DFT results

| crystal | space group | method | result |
|---|---|---|---|
| W<sub>3</sub>C | R-3c | DFT-r2SCAN | volume 13 Å³/atom |
| Be<sub>2</sub>B<sub>2</sub>O<sub>5</sub> | Cmc2<sub>1</sub> | DFT-r2SCAN | calculated least direct gap 8.58 eV |